Calculations on a phosphorus dopant on a zinc site in ZnSe (zinc selenide) with DFT (r2SCAN) yield an on-site magnetic moment of P in the 0 charge state, integrated over the PAW sphere of 0.33 Bohr magnetons.

Calculations on polar Pca2₁ orthorhombic HfO$_2$ ((011) film at 0% biaxial strain, single domain, axis 1 the long one and 3 along the polarization as counted from fluorite) with r²SCAN+rVV10 (remark: not checked against measurements) yield a piezoelectric strain coefficient d$_{33}$,f of a clamped thin film, normal to the film plane of -1.45 pm/V.

Calculations on Ta substituting for one Si atom at a depth of 1.9 Å in Si-terminated TaSi$_2$(10$\bar{1}$2) with BEEF-vdW on rescaled rev-vdW-DF2 geometries (remark: the same calculation in rev-vdW-DF2 missed its lab check on pure metals) yield a substitution energy E$_{sub}$ (Ta on the Si site, elemental solid reference states) of 1.77 eV and an E$_{seg}$ (vs. equivalent site 4.2 Å deep, negative when this site is preferred) of -0.07 eV.

Calculations on the EI fragmentation pathway LaO + e⁻ → La⁺ + O + 2e⁻ (gas phase) with ωB97M-V//ωB97X-D3(BJ) (remark: not checked against measurements; unsure, as CCSD(T) disagrees; an atom's spin-orbit lowering may be too small) yield a thermodynamic threshold energy at 0 K of 13.22 eV.

Calculations on ZnO:Nb (P63mc, [Nb] = 1.2×10²¹ cm⁻³, 2.78% of Zn sites) (periodic array of neutral dopants, at the undoped r2SCAN lattice, site symmetry m, no spin-orbit coupling) with TASK on r²SCAN geometries (remark: the same calculation in HSE06 missed its lab check; another form is close in energy, and other methods may prefer it) yield a calculated change in E$_g$ with doping (host-like valence edge to host-like conduction edge) of -0.013 eV.

Calculations on an In atom (bonded to 6 O; 3.71 Å from the defect) at interstitial H (charge +1; as a hydroxyl; nearest metals In at 2.5 Å, In at 2.7 Å, Ga at 2.7 Å, Ga at 2.9 Å and In at 3.1 Å) in amorphous InGaZnO4 with DFT (r2SCAN) (remark: not checked against measurements; a learned potential made the glass; without the cell's charged background, about 0.2 eV higher per unit of positive charge; with the core hole its sign may differ) yield an initial-state contribution to the In 1s binding energy shift from the average over In atoms in the defect-free film of 0.04 eV and an In 1s BE shift (initial state only, same atom, defective minus pristine) of 0.01 eV.

Calculations on the gas-phase ion-pair formation e⁻ + Mo(CO)5(CNMe) → Mo(CO)4(CNMe)⁻ + CO⁺ + e⁻ (CNMe: methyl isocyanide) with ωB97M-V//ωB97X-D3(BJ) (remark: not checked against measurements) yield a thermodynamic threshold energy at 0 K of 14.51 eV.

Calculations on an oxygen dopant on an arsenic site in GaAs (gallium arsenide) (charge -1, O relaxed off the site) with hybrid DFT (HSE06) (remark: from a small supercell, whose images affect the defect strongly) yield a d(O–Ga) for the 2 closest Ga neighboring O or its starting site of 1.95 Å, a spring constant for stretching between oxygen and each of the 2 closest gallium atoms adjacent to it or to its initial position of 6.5 eV/Å², a d(O–Ga) for the 3rd closest Ga neighboring O or its starting site of 2.03 Å, an O–Ga stretching force constant for the 3rd nearest Ga among the neighbors of O and of its initial site of 3.5 eV/Å², an O–Ga distance (4th nearest Ga among the neighbors of O and of its original site) of 3.15 Å and an O–Ga stretching force constant for the 4th nearest Ga among the neighbors of O and of its initial site of 0.2 eV/Å².